cubic Y3TeSe3 (I4132) / r2SCAN, from the optical spectrum / conduction-electron plasma energy: 2.43 eV
Na2ZnIn3 (Cm) / r²SCAN / enthalpy of formation: -0.18 eV atom⁻¹
tetragonal Pd2PrO4 (I41/a) / r²SCAN / shear modulus G: 42 GPa / elastic modulus: 116 GPa
ScGa(BO3)2 (R-3) / r²SCAN / highest principal lattice thermal conductivity (LTC) at 300 K from an r2SCAN phonon BTE calculation: 15.20 W/(m·K)
hexagonal Ta3Te4 (P63/m) / G0W0@r2SCAN / band narrowing at E_F from r2SCAN to G0W0: -2 % / r2SCAN+G0W0 occupied QP bandwidth: 7.25 eV / G0W0 quasiparticle weight at the Fermi level (r2SCAN starting point): 0.691
tetragonal AlFeCa2PO3 (P4/nmm) / r²SCAN / enthalpy of formation: -2.52 eV atom⁻¹
trigonal CoCaIO6(0001) surface (P312), non-spin-polarized / r²SCAN / surface energy σ: 1.09 J/m²
RuRh4 (R-3m) / r2SCAN, intrinsic part, bands filled at 300 K / σ_SH (r2SCAN, spin ∥ spin current): 134 ħ/e S/cm / σ_SH (r2SCAN): 748 ħ/e S/cm
monoclinic ZnTlAsO4 (P21) / r²SCAN / ion-clamped dielectric constant: 3.54 / frequency of the lowest-lying optic mode at the zone centre: 33 cm-1 / highest Γ-point phonon frequency including LO–TO splitting: 881 cm-1 / lowest polar transverse optical phonon frequency ω_TO: 33 cm-1 / birefringence Δn at zero frequency: 0.76
cubic Al3GaP4 (P-43m) / HSE06 / theoretical VBM–CBM gap: 2.31 eV
Li2PbSiS4 (I-42m) / AMSET without the carriers' screening of phonons (r2SCAN's bands fitted to HSE06's, with spin-orbit coupling) / relative contribution of polar optical phonons to electron scattering in the pure crystal at 900 K: 99 % / ratio of the maximum n-type power factor along the best axis to the worst-axis power factor at the same carrier concentration (AMSET, 900 K): 1.3 / (S²σ)_max along the best-performing axis (n-type, T = 900 K, AMSET): 4.4 μW/(cm K²) / electrical conductivity at an electron concentration of 10¹⁹ cm⁻³ and 900 K (AMSET): 8 S/cm / electron mobility at n = 10¹⁹ cm⁻³ and 900 K (AMSET): 5 cm²/Vs
Nb4Co4Si7 (I4/mmm) / r²SCAN / theoretical VBM–CBM gap: 0.00 eV
monoclinic PdAgNaSe2 (C2/m) / r²SCAN / atomic volume: 23.7 A^3/atom
hexagonal AlV2B6(11-21) surface (P6/mmm) / r²SCAN / work function φ: 4.73 eV
tetragonal CdCu2SiSe4 (I-42m), temperature: 300, bands: hse06, carriers: holes, doping: 19 / AMSET without the carriers' screening of phonons (r2SCAN's bands fitted to HSE06's, with spin-orbit coupling) / hole mobility at 300 K (AMSET): 51 cm²/Vs / second-best-axis μ_p at 300 K computed with AMSET: 48 cm²/Vs / fraction of hole scattering due to polar phonons in the pure crystal at 300 K: 97 % / Fröhlich scattering rate for holes in the pristine material at 300 K: 46.6 per ps / μ_p from AMSET at 300 K and 10¹⁹ holes/cm³: 35 cm²/Vs / AMSET electrical conductivity at 300 K for a hole concentration of 10¹⁹ cm⁻³: 55 S/cm
monoclinic HgSbP (C2) / r2SCAN+rVV10 / theoretical density: 7.49 g cm⁻³ / decomposition energy (negative if stable): 76 meV per atom / E_coh per atom: 2.29 eV atom⁻¹ / N(E_F): 0.05 per eV per atom
orthorhombic GaPtY (Pnma), wavelength: 633, thickness: 10 / r²SCAN / color coordinate b*: 6 / CIELAB chroma C*_ab: 7 / total solar absorptance of a smooth, flat surface: 42 % / visible light transmission (VLT) at 10 nm film thickness: 36 % / hyperbolic bandwidth: 0.00 eV / polarization-dependent reflectance difference (633 nm): 9 points
rhombohedral Ca3GeN3 (R-3) / r²SCAN / lattice thermal conductivity along the a axis at 300 K from the Boltzmann transport equation with r2SCAN: 7.14 W/(m·K) / phonon thermal conductivity along b at 300 K from r²SCAN Boltzmann transport calculations: 7.14 W/(m·K) / lattice thermal conductivity along the c axis at 300 K (BTE, r2SCAN): 6.43 W/(m·K) / phonon MFP at 50% of cumulative κ_L at 300 K from the Boltzmann transport equation with r2SCAN: 49.6 nm / isotope-pure κ_ph at T = 300 K, averaged over directions (BTE, r2SCAN): 6.98 W/(m·K) / r2SCAN BTE 4ph share of heat-carrying phonon scattering at T = 300 K: 4.0 %
perovskite HfCdO3 / HSE06 / theoretical VBM–CBM gap: 4.06 eV
hexagonal AlPtSc (P-62m) / PBEsol / bulk modulus: 136 GPa
rocksalt BaPo / r²SCAN / ε_elec from r2SCAN: 6.02
monoclinic Ga2SrAs2 (P2/m) / r²SCAN / enthalpy of formation: -0.79 eV atom⁻¹
orthorhombic SnHgS3 (C2221) / a fit to the RPA's screening (on r2SCAN's bands) / inverse range of the dielectric screening: 1.20 Å⁻¹
Heusler AlHfNi2 (Fm-3m) / LDA / net magnetization: 0.00 μ_B/atom